Computed values

crystal & symmetry & system & theory & remark & result \\
\hline
V_O with 2 added H near the a-SiO$_2$/a-InGaZnO$_4$ interface & - & distance from interface 1 into the amorphous SiO$_2$: 0.3 Å & TASK & one site in one model; one charge is only metastable; the same calculation in HSE06 missed its lab check & E(+2/+1) − E$_V$, with E$_V$ of amorphous InGaZnO$_4$ 5.03 eV; E(+2/0) − E$_V$, with E$_V$ of amorphous InGaZnO$_4$ 2.49 eV; E(+1/0) − E$_V$, with E$_V$ of amorphous InGaZnO$_4$ -0.05 eV \\
Sr$_3$In$_4$Pb & #63 & crystal structure from r²SCAN, cell edges a, b, c in order of increasing length & r2SCAN+SOC & - & ⟨v$_F$⟩ 4.75 ×10⁵ m/s \\
gaseous ZrCl2 & - & name: zirconium dichloride & binary-encounter-Bethe (BEB) theory on Hartree-Fock orbitals with an ωB97M-V threshold & not checked against measurements; its ionization threshold is unsure; Hartree-Fock's electronic state may differ from DFT's & total ionisation cross section σ$_{ion}$ for 8 eV electrons 0.102 Å²; total ionisation cross section σ$_{ion}$ for 10 eV electrons 0.480 Å²; total ionisation cross section σ$_{ion}$ for 12 eV electrons 0.918 Å²; total ionisation cross section σ$_{ion}$ for 15 eV electrons 2.51 Å²; total ionisation cross section σ$_{ion}$ for 20 eV electrons 5.35 Å²; total ionisation cross section σ$_{ion}$ for 30 eV electrons 8.56 Å² \\
a-InGaZnO$_4$ & - & H atom (neighbours Zn at 1.68 Å (which has 3 O), In at 1.98 Å (6 O); nearest O at 2.41 and 2.74 Å) at an O vacancy holding one H (charge 0; as H on metal; the missing O was bonded to 2 In, 1 Ga and 1 Zn; nearest metals In at 1.9 Å, In at 2.1 Å, Zn at 2.2 Å, Ga at 3.3 Å and Ga at 3.4 Å) & LAK on r2SCAN geometries & a learned potential made the glass; it may ionize in a larger cell; this form is never the stable one in HSE06 & s-orbital spin population in the atom's PAW sphere 0.003 electrons \\
zircon-type ZrSiO$_4$ & - & Ar interstitial & r²SCAN & - & d$_{min}$(Ar–O), q = 0 2.32 Å \\
the reaction CCHCHCHC* → CHCHCHC* + C* on Si/Ti-terminated C54-TiSi2(131) (axes a < b < c) & - & - & rev-vdW-DF2 & - & length of the breaking C-C bond at the TS 2.35 Å; modulus of the imaginary harmonic frequency of the transition structure on a rigid slab 202 cm-1; q$_{Bader}$(ads) at the TS -4.17 e; ZPE correction to the forward barrier -0.10 eV \\
surface step MoHO$_2$Cl* + H* → MoO$_2$Cl* + H$_2$* on the (110) face of molybdenum & - & - & RPBE//rev-vdW-DF2 & - & barrier height from the separately adsorbed reactants 1.49 eV \\
EtSH adsorbed on amorphous Si3N4 with 4.3 NH2 and 4.3 NH per nm² & - & not dissociated, surface concentration 0.86E14 cm-2 & HSE06-D3//r2SCAN+rVV10 & not checked against measurements; one small patch, and a learned potential made the glass; the surface is metastable, as it has a lower form & E$_{slab}$+ads − E$_{slab}$ − E$_{ads}$,free -0.76 eV \\
corundum (Al$_2$O$_3$) & - & Ge replacing Al paired with a missing O atom, charge 0, spin 1/2, about C1 symmetry, nucleus: Ge with 3 O at 1.95 to 2.20 Å, part of the defect and with the most spin & PBEsol on HSE06 geometries & - & nuclear quadrupole coupling constant C$_Q$ of ⁷³Ge 52.1 MHz; Voronoi atomic spin population ρ 0.257 electrons \\
amorphous In-Ga-Zn oxide (In:Ga:Zn = 1:3:2) & - & O atom (bonded to 2 Ga and 2 Zn; to 2 Ga and 1 Zn without the defect; 3.04 Å from the defect) at an O vacancy (charge 0; the missing O was bonded to 1 In and 2 Ga; nearest metals Ga at 1.5 Å, Ga at 1.6 Å, In at 2.7 Å, Zn at 3.3 Å and In at 3.5 Å) & LAK on r2SCAN geometries & such values missed their lab check; a learned potential made the glass & ¹⁷O NMR quadrupolar coupling parameter C_Q 3.37 MHz \\
splitting of the Si–Br bond in Si(SiH$_3$)$_3$–Br (a cluster mimicking Si after halogen-based etching) on reaction with HF under aqueous conditions & - & 1 further explicit water, etchant at 1 mol/L, associative path & LC-ωPBE-D3(BJ)/SMD//B3LYP-D4 & this method missed its lab check & Gibbs energy change ΔG for forming the prereaction complex from the separated reactants at 25 °C 33.1 kJ/mol; ΔG at 25 °C from the separated reactants to the first transition state (Si–F bond formation with hydrogen transfer) 41.6 kJ/mol; ΔG$_{IM}$ relative to the sum of the isolated reactants (adduct intermediate, T = 25 °C) 41.3 kJ/mol; G$_{rel}$ of the product complex (25 °C, reference: infinitely separated reactants) 29.8 kJ/mol \\
reaction GeH$_2$(SiH$_3$)(g) → GeH$_2$(g) + SiH$_3$(g) & - & - & r2SCAN-D4//ωB97X-D3(BJ) & not checked against measurements & bond strength (BDE, 0 K) 2.18 eV \\
anatase (TiO$_2$) & - & Cu replacing Ti, charge +1, spin 2, about Cs symmetry, nucleus: O with 2 Ti at 1.91 to 1.93 Å and 1 Cu at 1.94 Å, 1.94 Å from the atom with the most spin & r2SCAN on HSE06 geometries & a lower, rearranged state exists; in a test radical the isotropic part was over 25% off the all-electron value & ¹⁷O A$_{iso}$ -16.4 MHz; anisotropic ¹⁷O hyperfine coupling constant b (A∥ = a + 2b) -5.12 MHz \\
rutile SnO$_2$ & - & Al replacing Sn paired with Ta replacing Sn, defect charge of 0 & r²SCAN & - & net Bader charge of one tin atom located 4.7 Å from the centre of the defect 2.56 e; net Bader charge of one tin atom located 4.9 Å from the centre of the defect 2.57 e \\
Al(iPr-amd) adsorbed on Al/Ni-terminated NiAl(110) & - & iPr-amd: N,N'-diisopropylacetamidinate & r2SCAN+rVV10//rev-vdW-DF2 & the same calculation in rev-vdW-DF2 missed its lab check & formation energy (reference phases: Al(s), CH$_4$(g), NH$_3$(g), H$_2$(g)) 5.00 eV \\
amorphous 1:2:1 indium-gallium-zinc oxide & - & Ga atom (neighbours O at 1.81, 1.81 and 1.85 Å; H at 1.71 Å; nearest metal Ga at 3.09 Å; 1.71 Å from the defect) at interstitial H (charge 0; as H on metal; nearest metals Ga at 1.7 Å, Ga at 2.7 Å, In at 2.9 Å, Ga at 3.0 Å and Ga at 3.1 Å) & HSE06 on r2SCAN geometries & a learned potential made the glass; this method's Ga and In couplings were 30 to 70% too small in two measured radicals; the isotropic part lacks core polarization; this form is never the stable one in HSE06 & Fermi contact term of the ⁶⁹Ga nucleus -297 MHz; principal ⁶⁹Ga hyperfine coupling constant of smallest magnitude -209 MHz; ⁶⁹Ga HFC tensor principal value of intermediate magnitude -338 MHz; gallium-69 principal hyperfine parameter A of largest magnitude -343 MHz \\
isolated neutral Mg–Hf diatomic system & - & lowest state found, impact parameter b = 0, vs. E$_{cm}$ & scalar-relativistic PBE0 & not checked against measurements & apsis of the collision at 300 eV 0.755 Å; apsis of the collision at 1000 eV 0.536 Å; apsis of the collision at 3000 eV 0.3693 Å \\
OH-terminated amorphous SiO$_2$ (4.1 OH nm⁻²) & - & band of the symmetric C-H stretch of CH3 bonded to N (2 modes per cell) at the reacting site after the step O-H* + SiMe3(NMe2) → O-SiMe2(NMe2)* + CH4, cell area 1.5 nm² & PBEsol & not checked against measurements; one small patch, and a learned potential made the glass; the product may have lower forms; rough, from few k-points & integrated IR absorption intensity per cell, summed over both in-plane polarisations 38 km/mol \\
gas-phase reaction BMe2(OiPr) → BHMe2 + Me2CO & - & - & ωB97M-V//PBE0-D3(BJ) & not checked against measurements & ΔH$_{rxn}$ at 298 K 193.1 kJ/mol; Gibbs free energy of reaction at 298 K and 1 bar 139 kJ/mol; Gibbs free energy of reaction at 500 K and 1 bar 101 kJ/mol; Gibbs free energy of reaction at 700 K and 1 bar 65 kJ/mol \\
amorphous 1:4:1 indium-gallium-zinc oxide & - & O atom (bonded to 3 Ga; 2.45 Å from the defect) at an O vacancy holding one H (charge -1; as H on metal; the missing O was bonded to 3 Ga; nearest metals Ga at 1.5 Å, Ga at 1.6 Å, Ga at 2.1 Å, Ga at 2.7 Å and Ga at 3.4 Å) & r²SCAN & not checked against measurements; a learned potential made the glass; metals trap two of the electrons, and in HSE06 such forms are almost never as stable as charge +1; without the cell's charged background, about 0.2 eV higher per unit of positive charge; with the core hole its sign may differ & ΔE$_B$(O 1s, initial state) with respect to the pristine-film O average -0.14 eV; initial-state O 1s core-level binding energy shift relative to the same atom in the defect-free structure -0.37 eV \\
gas-phase reaction cyclo[CH(CH3)CH2CH2CH2CH2CH2] → cyclo[C(CH3)CH2CH2CH2CH2CH2] + H & - & - & a collision-limit estimate on CCSD(T)//PBE0-D3(BJ) with Lindemann falloff & not checked against measurements & log10 of the upper-bound rate coefficient in s⁻¹ (300 °C, 100 Pa N$_2$ buffer gas) -19.7 \\
near-interfacial Si DB (back bonds to 2 O and 1 Si) in the SiO$_2$/Si$_{0.75}$Ge$_{0.25}$(110) structure with Si$_{0.75}$Ge$_{0.25}$ constrained in-plane to the Si lattice & - & 1.4 Å into the amorphous SiO2 from interface 1, total charge 0, reaction: Si• + NH3 → Si-NH2 + H & LC-ωPBE & one path at one site in one model; the released atom ends up bonded, not free; an end point may not be fully relaxed; more than one step, with one saddle converged; not checked against measurements & transition-state energy relative to the isolated neutral dangling bond and gas-phase NH$_3$ 0.63 eV \\
the gas-phase dissociation MoOCl(OiPr) → MoCl(OiPr) + O & - & - & r2SCAN-D4//ωB97X-D3(BJ) & not checked against measurements & bond strength (BDE, 0 K) 6.85 eV \\
CuAl$_2$ & #140 & Cr replacing Cu & r²SCAN & it's magnetic in only some functionals & Ω$_{rel}$ (supercell size: 192 sites) 5.2 Å^3; nearest defect atom–Cu distance 2.43 Å; QTAIM charge of the Cr defect atom -1.13 e; local magnetic moment of the Cr defect atom, positive when parallel to the cell's total moment 2.62 μB \\
removal of one oxygen atom from an isolated RhOF$_2$ molecule to leave RhF$_2$ & - & - & ωB97M-V//ωB97X-D3(BJ) & not checked against measurements; unsure, as CCSD(T) disagrees & bond strength (BDE, 0 K) 2.79 eV \\
SiO$_2$/Si(001) & - & O atom (bonded to 2 Si at 1.62 to 1.65 Å with an angle of 137°; 2.2 Å from the defect's centre; 1.9 Å into the amorphous SiO2 from the interface) at a Si dangling bond (backed by three O) with added Cl (charge 0; 2.9 Å into the amorphous SiO2 from the interface) in a stack & r2SCAN ΔSCF on HSE06 geometries & atoms' shifts narrowly missed their lab check; one small model of the interface & O 1s core-level shift relative to the same atom in the defect-free structure 0.32 eV \\
Ir & #225 & I interstitial, most stable position, I coordination: 6 Ir & r²SCAN & - & q$_{Bader}$(I) 0.88 e; Bader atomic volume of iodine 12.9 Å^3 \\
La/Mo co-substituted Pca2₁ HfO$_2$ (La on 6.25% of cation sites, Mo on 3.12% of cation sites) & - & stress-free, single Hf$_{29}$La$_2$MoO$_{64}$ special quasirandom structure, lowest-barrier path found without constraints for polarization reversal in 32 formula units & PBEsol & not checked against measurements & ferroelectric switching energy barrier 33.6 meV per formula unit \\
T-phase (P42/nmc) Hf$_{0.5}$Zr$_{0.5}$O$_2$ (001) film with 6 layers of metal ions and vacuum on both sides & - & 3.6 × 3.6 × 5.2 Å cell setting, Hf/Zr ordered in alternate layers, 1 O removed per 26 Å² of each surface and 2 Cl added per atom removed & one-shot HSE06 on r2SCAN+rVV10 orbitals and geometries & not checked against measurements & E(parent bulk) − E(monoclinic P21/c bulk) 125.5 meV per cation \\
a-HfO$_2$ with a surface OH coverage of 6.7 per nm² & - & acetic acid adsorbed, 1.19 nm² supercell, gas pressure 10 Pa & transition-state theory on HSE06-D3(BJ)//r2SCAN+rVV10 & not checked against measurements; one patch of a glass that a learned potential made & log10(θ) at adsorption-desorption equilibrium for the intact molecule, 250 °C, reactions ignored -1.2 \\
elementary step cyclo[CH(SiH)CHCHCHCH]* → cyclo[CH(Si)CHCHCHCH]* + H* over Si-terminated PtSi(011) (lattice parameters b < a < c) & - & - & rev-vdW-DF2 & not checked against measurements & ΔE of reaction with adsorbates at infinite separation -0.25 eV \\
the gas-phase dissociative ionization e⁻ + BMe(NEt2) → BMe + NEt2⁺ (rearranged) + 2 e⁻ & - & - & r2SCAN-D4//ωB97X-D3(BJ) & not checked against measurements & thermodynamic threshold (T = 0 K) 9.54 eV \\